Simulation summary

crystal & symmetry & case & method & work function [eV] \\
\hline
Bi₂Ba₃O₇(103) slab & #139 & a half layer of O termination above Ba & r²SCAN & 2.5 \\
hexagonal FeGe(101̄0) slab & #191 & a half layer of FeGe termination above Ge & r²SCAN & 4.5 \\